Calculated properties

## zinc-blende SiGe (F-43m), vacancy of Si, an ordered alloy, charge +1, spin 1/2, about C3v symmetry, nucleus: Si with 4 Ge at 2.40 to 2.41 Å, 2.41 Å from the atom with the most spin, mean of 3 alike
DFT-HSE06 results
remark: sensitive to the k-mesh
net spin on the atom (in its Voronoi cell): 0.043 electrons
net s spin on the atom (in its PAW sphere): 0.001 electrons
net p spin on the atom (in its PAW sphere): 0.010 electrons
net d spin on the atom (in its PAW sphere): 0.003 electrons

## the transition state of the gas-phase oxidative addition Ru(tmm)(CO)2 + HI → RuH(tmm)I(CO)2, singlet path; tmm: trimethylenemethane
ωB97X-D3(BJ) results
magnitude of the imaginary frequency: 605 cm-1
total Hirshfeld charge on the first reactant's atoms: -0.15 e

## Ga3Nb5 (I4/mcm, no. 140), cell and coordinates from the r²SCAN meta-GGA
r²SCAN + Boltzmann transport with a constant mean free path results
remark: not checked against measurements
transverse orbital magnetoresistance Δρ/ρ (averaged over three axes, with field times mean free path at 100 T nm): 3.7 %
transverse orbital magnetoresistance Δρ/ρ (averaged over three axes, with field times mean free path at 1000 T nm): 71 %
longitudinal orbital magnetoresistance Δρ/ρ (averaged over three axes, with field times mean free path at 100 T nm): 2.0 %
longitudinal orbital magnetoresistance Δρ/ρ (averaged over three axes, with field times mean free path at 1000 T nm): 24 %

## a rearranged form of amorphous Al2O3 with F, after adsorbing 5.4 HF per nm², 1.11 nm² cell
r²SCAN+rVV10 results
remark: a rebuilt layer, which a real surface needn't reach; one patch of a glass that a learned potential made
mean Bader charge (added F bonded to 2 Al, with at least one of those over 0.6 Å above it): -0.91 e
mean F-Al bond length (added F bonded to 2 Al, with at least one of those over 0.6 Å above it): 1.863 Å

## aluminum (111) surface, bare before adsorption, with 10.9 × 10¹⁴ O atoms/cm² adsorbed, reaction 1/2 O2(g) → O(surface), A = 0.83 nm² per surface cell
r²SCAN+rVV10 results
remark: this method missed its lab check
mean reaction energy (from zero up to this coverage): -4.99 eV
mean reaction energy (from 7.3 per nm² up to this coverage): -5.19 eV

## rutile TiO2 with 2 Ti replaced by Ga and 2 O by Cl in a supercell of 8 formula units, lowest-energy ordering found, stress-free Cm structure, ideal rutile setting with a ≤ b, clamped single-domain response at 0 K
DFT (LDA) results
remark: the same calculation in r2SCAN+rVV10 missed its lab check; the cell is polar, so this may be a frozen ferroelectric's response; undoped rutile TiO2 comes out much too soft
lowest principal static permittivity: 19.6
middle principal static permittivity: 42.9
highest principal static permittivity: 43.3

## Cl-covered Si(001)-2×1, reaction Si2H6(g) + Cl* → SiH3* + SiH3Cl(g) (exchange with a surface group; the two bonds swap partners) at a surface Si atom, lateral cell area of 2.36 nm²
rev-vdW-DF2//r²SCAN+rVV10 results
remark: not checked against measurements; includes a rearrangement after desorption
desorption energy of the gaseous product: -0.16 eV

## amorphous In-Zn-O with In:Zn = 1:1, O atom (bonded to 3 In and 1 Zn; 4.00 Å from the defect) at an O vacancy (charge +2; the missing O was bonded to 3 In; nearest metals In at 1.9 Å, In at 2.1 Å, In at 2.6 Å, Zn at 2.9 Å and Zn at 3.3 Å)
DFT-r2SCAN results
remark: not checked against measurements; a learned potential made the glass; without the cell's charged background, about 0.2 eV higher per unit of positive charge; with the core hole its sign may differ
initial-state O 1s binding-energy shift (relative to its element's mean in the defect-free film): 0.12 eV
initial-state O 1s binding-energy shift (relative to the same atom without the defect): -0.29 eV

## the reaction CH3C(CH2)CH3* → CH3C(CH2)CH2* + H* on Mo(110)
rev-vdW-DF2 results
C-H distance in the transition state (breaking bond): 1.56 Å
magnitude of the transition state's imaginary frequency (rigid slab): 695 cm-1
net Bader charge on the adsorbate in the transition state: -0.83 e
zero-point correction to the forward barrier: -0.13 eV

## bare CoSi2(111), ending in a Si-Co-Si trilayer, surface Si atom (bonded to 3 Co and Si, and to O of the adsorbate; 1.3 Å below the adsorbate-free surface's top heavy atom) beside adsorbed atomic O, coverage 0.91 per nm²
RPBE ΔSCF on r²SCAN+rVV10 geometries results
remark: its lab check passed, but had no case like this; a bond of the surface opens
core-level Si 2p3/2 binding energy (from the Fermi level, calibrated to one measured line): 99.99 eV
core-level Si 2p3/2 binding-energy shift (relative to the substrate's own line): 0.49 eV

## RhSi(111) surface (Pnma, no. 62), outer planes as cut: Si/Rh/Rh/Si at depths of 0.0/0.8/1.1/1.9 Å, axes: 5.6 × 3.1 × 6.4 Å
optB88-vdW//rev-vdW-DF2 results
remark: not checked against measurements; the surface reconstructs far from this termination
work function: 4.97 eV

## methylated amorphous SiO2 (a model of SiOCH), with 2.8 Si-CH3 and 1.4 OH per nm², SiH2I2 adsorbed, 1.45 nm² cell, gas at 10 Pa
transition-state theory on r²SCAN+rVV10 results
remark: not checked against measurements; one patch of a glass that a learned potential made; the slab may have a lower form
log10 of the equilibrium fractional coverage by the intact molecule, ignoring reactions (250 °C): -8.5